Co2Se12SnTa4 in #12
functional: r2SCAN+rVV10
computed monolayer band gap: 0.00 eV

triniobium octachloride (Nb3Cl8) in #164
functional: HSE
computed monolayer band gap: 1.15 eV

S2Sb2Se in #166
functional: HSE
computed monolayer band gap: 1.23 eV

Cl6HfMg in #163
functional: HSE
computed monolayer band gap: 5.64 eV

nickel dioxide (NiO2) in #186
functional: HSE
computed monolayer band gap: 3.24 eV

sodium hexachloroplumbate (Na2PbCl6) in #148
functional: HSE
computed monolayer band gap: 3.32 eV

Ge2P2S6 in #7
functional: r2SCAN+rVV10
computed monolayer band gap: 2.80 eV
computed minimum vertical band gap of the free-standing layer: 2.81 eV

aluminum monosulfide (AlS) in #12
functional: HSE
computed monolayer band gap: 2.48 eV